Calculated properties

According to r²SCAN+U+rVV10, SrCuO4 (P-1, #2) has a bulk modulus B_0 of 65 GPa. At the G0W0 from r²SCAN level, SnRb2As2 (Ibam, #72) (start: r²SCAN) shows a minimum direct G0W0 band gap (r2SCAN starting point) of 2.20 eV and an energy difference between the lowest direct and fundamental quasiparticle gaps (G₀W₀, r²SCAN starting point) of 0.26 eV. According to r²SCAN, Sc4PSe3 (Cmmm, #65) has a shear modulus μ of 55 GPa and a Young's modulus E of 136 GPa. According to r²SCAN+rVV10, Au2CuSr3 (Cmcm, #63) has a shear modulus μ of 20 GPa and a Young's modulus E of 51 GPa.